DFT results

## Ba4PtO6 (space group R-3c), neutral O vacancy, 44-atom cell, from the pure elements
r²SCAN+D3(BJ) results
formation energy: 3.07 eV

## In6AlP2As5 (space group Cm), neutral In vacancy (site 3 of 6), 42-atom cell, from the pure elements
MACE-MPA-0 (machine-learned potential) results
formation energy: 2.43 eV